{"formula": "reaction Ir(cod)Cp(g) + 1/4 CH3OH(g) → Ir(s) + cod(g) + CpH(g) + 1/4 CO(g)", "case": "cod: 1,5-cyclooctadiene", "xc": "rev-vdW-DF2", "remark": "this method missed its lab check, putting depositions too far uphill", "ΔE_elec of reaction [eV]": 0.25, "reaction free energy at 200 °C with each gas at 1 bar [eV]": -0.74, "reaction free energy at 300 °C with each gas at 1 bar [eV]": -0.93, "reaction free energy at 400 °C with each gas at 1 bar [eV]": -1.12}
{"formula": "the reaction 3 Ir(CH2CHCH2)(CO)3(g) + 15 SiH2I2(g) → Ir3Si5(s) + 10 SiHI3(g) + 3 CH3CHCH2(g) + 9 CO(g) + 17/2 H2(g)", "xc": "optB88-vdW//rev-vdW-DF2", "remark": "this method missed its lab check, putting depositions too far uphill", "ΔE_elec of reaction [eV]": -1.40, "reaction free energy at 200 °C with each gas at 1 bar [eV]": -8.87, "reaction free energy at 300 °C with each gas at 1 bar [eV]": -10.31, "reaction free energy at 400 °C with each gas at 1 bar [eV]": -11.76}
{"formula": "reaction MoO2Br2(g) + 2 NH3(g) → Mo(s) + N2(g) + 2 HBr(g) + 2 H2O(g)", "xc": "optB88-vdW//rev-vdW-DF2", "remark": "this method missed its lab check, putting depositions too far uphill", "ΔE_elec of reaction [eV]": 2.52, "reaction free energy at 200 °C with each gas at 1 bar [eV]": 1.00, "reaction free energy at 300 °C with each gas at 1 bar [eV]": 0.74, "reaction free energy at 400 °C with each gas at 1 bar [eV]": 0.48}
{"formula": "decomposition reaction Ru(CO)4(g) → Ru(s) + 4CO(g)", "xc": "rev-vdW-DF2", "remark": "this method missed its lab check, putting depositions too far uphill", "ΔE_elec of reaction [eV]": 1.98, "reaction free energy at 200 °C with each gas at 1 bar [eV]": -0.14, "reaction free energy at 300 °C with each gas at 1 bar [eV]": -0.54, "reaction free energy at 400 °C with each gas at 1 bar [eV]": -0.94}
{"formula": "reaction 6 Al(CH3CH(CH2)CH3)3(g) + 1/2 [ScBr3]2(g) → Al3Sc(s) + 3 Al(CH3CH(CH2)CH3)2Br(g) + 12 CH3C(CH2)CH3(g) + 6 H2(g)", "xc": "r2SCAN+rVV10//rev-vdW-DF2", "remark": "this method missed its lab check, putting depositions too far uphill", "ΔE_elec of reaction [eV]": 9.32, "reaction free energy at 200 °C with each gas at 1 bar [eV]": -2.62, "reaction free energy at 300 °C with each gas at 1 bar [eV]": -4.74, "reaction free energy at 400 °C with each gas at 1 bar [eV]": -6.88}
{"formula": "reaction RhCp(CO)2(g) + 10 HCOOH(g) → Rh(s) + 17 CO(g) + 15/2 H2(g) + 5 H2O(g)", "xc": "r2SCAN+rVV10//rev-vdW-DF2", "remark": "this method missed its lab check, putting depositions too far uphill", "ΔE_elec of reaction [eV]": 18.22, "reaction free energy at 200 °C with each gas at 1 bar [eV]": 3.24, "reaction free energy at 300 °C with each gas at 1 bar [eV]": 0.63, "reaction free energy at 400 °C with each gas at 1 bar [eV]": -1.98}
{"formula": "reaction Ti(CH3CH(CH3)O)4(g) + Si2Cl6(g) + H2(g) → TiSi2(s) + 4 CH3C(CH3)O(g) + 6 HCl(g)", "xc": "optB88-vdW//rev-vdW-DF2", "remark": "this method missed its lab check, putting depositions too far uphill", "ΔE_elec of reaction [eV]": 10.67, "reaction free energy at 200 °C with each gas at 1 bar [eV]": 4.76, "reaction free energy at 300 °C with each gas at 1 bar [eV]": 3.68, "reaction free energy at 400 °C with each gas at 1 bar [eV]": 2.61}
{"formula": "reaction 3 [Al(N(CH3)2)3]2(g) + Ru(tmm)(CO)3(g) → RuAl6(s) + 53/6 HN(CH3)2(g) + 55/6 CH3NCH2(g) + 4/3 CH3CCH(g) + 3 CO(g) + 1/2 H2(g)", "case": "tmm: trimethylenemethane", "xc": "RPBE//rev-vdW-DF2", "remark": "this method missed its lab check, putting depositions too far uphill", "ΔE_elec of reaction [eV]": 15.36, "reaction free energy at 200 °C with each gas at 1 bar [eV]": -1.16, "reaction free energy at 300 °C with each gas at 1 bar [eV]": -4.30, "reaction free energy at 400 °C with each gas at 1 bar [eV]": -7.42}
{"formula": "reaction 6 Ir(s) + Si2H6(g) → 2 Ir3Si(s) + 3 H2(g)", "xc": "r2SCAN+rVV10//rev-vdW-DF2", "remark": "not checked against measurements", "ΔE_elec of reaction [eV]": -3.64, "reaction free energy at 200 °C with each gas at 1 bar [eV]": -4.63, "reaction free energy at 300 °C with each gas at 1 bar [eV]": -4.82, "reaction free energy at 400 °C with each gas at 1 bar [eV]": -5.00}
{"formula": "reaction TiBr4(g) + 7/2 [AlI3]2(g) + 13/2 H2(g) → Al3Ti(s) + 4 AlBrI2(g) + 13 HI(g)", "xc": "r2SCAN+rVV10//rev-vdW-DF2", "remark": "this method missed its lab check, putting depositions too far uphill", "ΔE_elec of reaction [eV]": 15.51, "reaction free energy at 200 °C with each gas at 1 bar [eV]": 10.41, "reaction free energy at 300 °C with each gas at 1 bar [eV]": 9.47, "reaction free energy at 400 °C with each gas at 1 bar [eV]": 8.55}
{"formula": "reaction Ru(C6H6)(chd)(g) + Al(CH3)3(g) → RuAl(s) + chd(g) + 25/21 C6H6(g) + 3/14 H2(g) + 13/7 CH4(g)", "case": "chd: 1,3-cyclohexadiene", "xc": "RPBE//rev-vdW-DF2", "remark": "this method missed its lab check, putting depositions too far uphill", "ΔE_elec of reaction [eV]": -3.11, "reaction free energy at 200 °C with each gas at 1 bar [eV]": -4.27, "reaction free energy at 300 °C with each gas at 1 bar [eV]": -4.51, "reaction free energy at 400 °C with each gas at 1 bar [eV]": -4.73}
{"formula": "reaction W((CH3)3CN)2(N(CH3)2)2(g) + 5 SiH2I2(g) → WSi2(s) + 2 CH3C(CH2)CH3(g) + 2 CH3NCH2(g) + 3 SiI2(g) + 2 H2(g) + 2 NH3(g) + 4 HI(g)", "xc": "RPBE//rev-vdW-DF2", "remark": "this method missed its lab check, putting depositions too far uphill", "ΔE_elec of reaction [eV]": 6.50, "reaction free energy at 200 °C with each gas at 1 bar [eV]": -0.18, "reaction free energy at 300 °C with each gas at 1 bar [eV]": -1.45, "reaction free energy at 400 °C with each gas at 1 bar [eV]": -2.73}